Computed values

Calculations on a freestanding sheet of gold difluoride with r2SCAN meta-GGA yield a cell length b of 6.072 Å and an avg. NN distance at the Au site (4 neighbors) of 2.088 Å. Calculations on InGaO3 [R32] (-2.25% biaxial strain in the (0001) plane, other dimensions held) with PBE+D3(BJ) yield an electron effective mass m* of 0.19 m_e. Calculations on monoclinic hafnium orthosilicate [P2_1, monoclinic] with DFT (PBEsol) yield a ρ of 7.628 g/cm^3, a mean NN distance of 1.786 Å, a unit cell dimension a of 4.996 Å, a cell length b of 4.761 Å, a c lattice constant of 4.996 Å and a β (conventional cell) of 97.54 degrees. Experiment gives HfSiO4 (hafnon, zircon type, I41/amd) a density of 7 g/cm³. Calculations on cubic potassium hexabromoselenate [Fm-3m, cubic] (+1% uniaxial strain along [110], other dimensions held) with DFT (PBE) (remark: doubtful) yield a hole eff. mass (directional harmonic avg.) of 1.189 m_e.